When the reaction Si-N + NH3 → Si-NH2 + H-N of one molecule with one Si-N bond in silicon-rich hydrogenated amorphous silicon nitride (SiN:H) with 13% H (modelled as Si52N56H16) (at one 1.78 Å bond picked as typical, with the attacked Si bonded to 3 N and 1 Si, and the leaving N to 3 Si at angles of 116° and 122° to the bond) is calculated with rev-vdW-DF2 on r²SCAN+rVV10 geometries (remark: the same calculation in r2SCAN+rVV10 missed its lab check on reaction energies; the glass is a bond-switching model; the attacked bond doesn't fully break), the reaction energy (from the free gas and the empty glass, negative if favourable) is 1.58 eV.
We ran rev-vdW-DF2 on AlBrI₃* -> AlBrI₂* + I* on γ-TiAl(110) with Al termination (remark: this method puts whole depositions too far uphill) and found that its reaction energy (each species adsorbed separately) is -0.59 eV.
We ran rev-vdW-DF2 on the reaction Ru(PhEt)* + O* → Ru(cyclo[C(CH2CH2)CHCHCHCHCH])* + OH* on Ru(10-15) (PhEt: ethylbenzene) (remark: this method puts whole depositions too far uphill) and found that its reaction energy (each species adsorbed separately) is 0.05 eV.
When the reaction Ni(acac)* + H* → Ni* + Hacac* on Al/Ni-terminated NiAl(110) (Hacac: acetylacetone (enol), acac: acetylacetonate) is calculated with r²SCAN+rVV10//rev-vdW-DF2 (remark: this method puts whole depositions too far uphill), the reaction energy (each species adsorbed separately) is 1.41 eV.
We ran rev-vdW-DF2 on the dissociation of adsorbed MoOI₃ into adsorbed MoOI₂ and I on O-precovered Mo(110) (8.0 O atoms per nm²) (periodic surface cell of 1.12 square nanometres) (remark: this method puts whole depositions too far uphill; the layer rearranges into a higher form than its reference, and a lower one may exist) and found that its reaction energy (each species adsorbed separately) is -0.23 eV.
We ran HSE06-D3(BJ)//r²SCAN+rVV10 on the reaction AsH2* → AsH* + H* (decomposition of an adsorbed fragment; the group's H moves to a surface As atom that is three or more bonds from its site, and its As atom bonds to a surface As atom that is three or more bonds from its site) at two bonded surface atoms (Ga-AsH2 and As-H) on otherwise clean (110)-oriented GaAs surface (1.35 nm² simulation cell) (remark: not checked against measurements) and found that its reaction energy is 1.64 eV and its reaction energy (to the product, at the best site found) is 0.91 eV.
When the reaction BuCN → C5H8N* + H* (by C-H scission, with the H going to the surface's N; BuCN = pentanenitrile) on clean TiN(100) (1.16 nm² periodic slab model) is calculated with RPBE//r²SCAN+rVV10 (remark: not checked against measurements), the reaction energy (from the separated reactants to the adsorbed products) is 0.84 eV.
When the reaction Hf(NEtMe)4 → Hf(NEtMe)3* + NEtMe* (opening one of the surface's Si-Si bonds; Hf(NEtMe)4 = tetrakis(ethylmethylamido)hafnium) on H/Si(100)-(2×1) at one H per dimer atom (1.18 nm² periodic slab model) is calculated with r²SCAN+rVV10 (remark: not checked against measurements), the reaction energy (from the separated reactants to the adsorbed products, with the surface annealed) is -0.19 eV.
When the Cl-transfer step from adsorbed Al(CH₃)₃Cl to the Cu(111) surface, Al(CH₃)₃Cl* → Al(CH₃)₃* + Cl* is calculated with r²SCAN+rVV10//rev-vdW-DF2 (remark: this method puts whole depositions too far uphill), the reaction energy (each species adsorbed separately) is -0.33 eV.
When the reaction CH3NHC* → CH3NC* + H* on Ni-terminated δ-Ni2Si(100) (axes b < a < c) is calculated with r²SCAN+rVV10//rev-vdW-DF2 (remark: not checked against measurements), the reaction energy (each species adsorbed separately) is -0.22 eV.
We ran rev-vdW-DF2 on Br* + SiH₄* → HBr* + SiH₃* on Si-terminated NbSi₂(101̄2) (remark: not checked against measurements) and found that its reaction energy (each species adsorbed separately) is 1.25 eV.
We ran rev-vdW-DF2 on IrF₆(ads) → IrF₅(ads) + F(ads) on Si-terminated IrSi(011) (axes b < a < c) (remark: this method puts whole depositions too far uphill) and found that its reaction energy (each species adsorbed separately) is -2.66 eV.
We ran RPBE//rev-vdW-DF2 on the reaction SiICH3* → SiCH3* + I* on Si-terminated hexagonal MoSi2(10-11) (remark: not checked against measurements; the surface itself rearranges) and found that its reaction energy (each species adsorbed separately) is -0.57 eV.
We ran optB88-vdW//r²SCAN+rVV10 on the reaction O-H* + hexyne → O-(hexyne·H)* (hexyne = 3-hexyne) on SiOCH, modeled as methylated amorphous SiO₂ with 2.8 Si-CH₃ and 1.4 OH per nm² (1.45 nm² periodic slab model) (remark: not checked against measurements; one patch of a glass that a learned potential made; the slab may have a lower form) and found that its reaction energy (from the separated reactants to the adsorbed products) is -1.77 eV.
When the reaction CH3NH* → CH2NH* + H* on Si-terminated MnP-type RhSi(011) (axes b < a < c) is calculated with rev-vdW-DF2 (remark: not checked against measurements), the reaction energy (each species adsorbed separately) is 0.65 eV.
We ran optB88-vdW//rev-vdW-DF2 on the reaction Ta(N(CH3)2)3(NH3)* → Ta(N(CH3)2)3* + NH3* on N-terminated ε-TaN(10-11) (remark: this method puts whole depositions too far uphill) and found that its reaction energy (each species adsorbed separately) is -1.02 eV.
When CHCHCHCHCH(ads) → CHCHCHCCH(ads) + H(ads) on CoSi(100) with mixed Co/Si termination is calculated with rev-vdW-DF2 (remark: not checked against measurements), the reaction energy (each species adsorbed separately) is 0.50 eV.
When the reaction pyrrole → NC4H4* + H* (by N-H scission) on clean tungsten (110) surface (1.13 nm² periodic slab model) is calculated with rev-vdW-DF2//r²SCAN+rVV10 (remark: not checked against measurements), the reaction energy (from the separated reactants to the adsorbed products) is -2.56 eV.
We ran RPBE//r²SCAN+rVV10 on the reaction H* + H* → H2(g) (recombinative desorption) at neighbouring atoms of two dimers in one row (Si-H and C-H) on H-covered Si(001)-2×1 (2.36 nm² cell) (remark: not checked against measurements) and found that its reaction energy (to the separated products) is 2.49 eV, its reaction energy (to the adsorbed products, before desorption) is 2.50 eV and its desorption energy of the gaseous product is -0.01 eV.
We ran r²SCAN on r²SCAN+rVV10 geometries on the reaction Si-O + NH3 → Si-NH2 + H-O of one molecule with one Si-O bond in Al₂SiO₅ glass (lowest obtained in a survey of bonds of the same type) (remark: the same calculation in r2SCAN+rVV10 missed its lab check on reaction energies; a learned potential made the glass; the search is unsure in glasses with a metal) and found that its reaction energy (from the free gas and the empty glass, negative if favourable) is -0.25 eV.
We ran RPBE//rev-vdW-DF2 on the reaction SiBrI2* → SiI2* + Br* on Si-terminated Mo3Si(110) (remark: not checked against measurements) and found that its reaction energy (each species adsorbed separately) is 0.23 eV.
We ran optB88-vdW//r²SCAN+rVV10 on the reaction pyridine → C5H4N* + H* (by C-H scission) on bare C54-TiSi2(001) (1.57 nm² cell) (remark: not checked against measurements; other bonds change too; the slab has a lower form) and found that its reaction energy (from the separated reactants to the adsorbed products) is -1.56 eV.
We ran PBE0-D3(BJ) on r²SCAN+rVV10 geometries on the reaction Ge-O + H2O → Ge-OH + H-O of one molecule with one Ge-O bond in amorphous GeO2 (lowest found in a search over such bonds) (remark: the same calculation in r2SCAN+rVV10 missed its lab check on reaction energies; a learned potential made the glass) and found that its reaction energy (from the free gas and the empty glass, negative if favourable) is -0.73 eV.
When the reaction [C2H5O]* + Ru(tmm)(CO)3 → [C2H5O]Ru(tmm)(CO)2* + CO (Ru(tmm)(CO)3 = tricarbonyl(trimethylenemethane)ruthenium) at a full inhibitor layer of ethanol (bound by EtOH + OH* → C2H5O* + H2O; 5.9 per nm²), less one molecule per cell, on amorphous HfO2 with 6.7 OH per nm² (1.19 nm² cell) is calculated with r²SCAN+rVV10 (remark: not checked against measurements; one patch of a glass that a learned potential made), the reaction energy (from the separated reactants to the adsorbed products) is 1.60 eV and the reaction energy (from the separated reactants to the separated products) is 2.00 eV.
When the reaction O-H* + Ru(PhEt)(Et-chd) → O-Ru(PhEt)(Et-chd·H)* (Ru(PhEt)(Et-chd) = (1-ethyl-1,4-cyclohexadiene)(ethylbenzene)ruthenium) on amorphous Al₂O₃ surface bearing 7.2 OH groups per nm² (1.11 nm² periodic slab model) is calculated with ωB97M-V//r²SCAN+rVV10 (remark: not checked against measurements; one patch of a glass that a learned potential made; the slab has a lower form), the reaction energy (from the separated reactants to the adsorbed products) is -0.43 eV.
When the ligand-dissociation step Ir(cyclo[CCHCHCHCH])* ⟶ Ir* + cyclo[CCHCHCHCH]* at the Ir(211) surface is calculated with optB88-vdW//rev-vdW-DF2 (remark: this method puts whole depositions too far uphill), the reaction energy (each species adsorbed separately) is 0.32 eV.
When the surface reaction acac(ads) → CH₃C(O)CHC(CH₂)O(ads) + H(ads) on Rh(211) (acac: acetylacetonate) is calculated with r²SCAN+rVV10//rev-vdW-DF2 (remark: not checked against measurements; the slab's lower magnetic state isn't used), the reaction energy (each species adsorbed separately) is -0.31 eV.
We ran RPBE//rev-vdW-DF2 on PF₂(ads) → PF(ads) + F(ads) on CoAl(110) with mixed Al/Co termination (remark: not checked against measurements) and found that its reaction energy (each species adsorbed separately) is 0.17 eV.
We ran rev-vdW-DF2 on r²SCAN+rVV10 geometries on the reaction Si-N + NH3 → Si-NH2 + H-N of one molecule with one Si-N bond in hydrogenated amorphous silicon carbonitride (SiCN:H) with 39% H (modelled as Si36N22C28H54) (lowest found in a search over such bonds) (remark: the same calculation in r2SCAN+rVV10 missed its lab check on reaction energies; the glass is a bond-switching model) and found that its reaction energy (from the free gas and the empty glass, negative if favourable) is -0.92 eV.
We ran optB88-vdW//rev-vdW-DF2 on the reaction Cu(P(CH3)3)(Cp)* → Cu(Cp)* + P(CH3)3* on Al-terminated θ-CuAl2(001) (remark: this method puts whole depositions too far uphill) and found that its reaction energy (each species adsorbed separately) is -0.39 eV.
When Al(CH₃)Br₂(ads) → AlBr₂(ads) + CH₃(ads) on Al₃Ta(110) with Al termination is calculated with optB88-vdW//rev-vdW-DF2 (remark: this method puts whole depositions too far uphill), the reaction energy (each species adsorbed separately) is 0.57 eV.
When the dissociation of SiOC(CH₃)(CHC(CH₃)(O))* into acac* and Si* on Ni(111) (acac: acetylacetonate) is calculated with rev-vdW-DF2 (remark: not checked against measurements), the reaction energy (each species adsorbed separately) is 0.35 eV.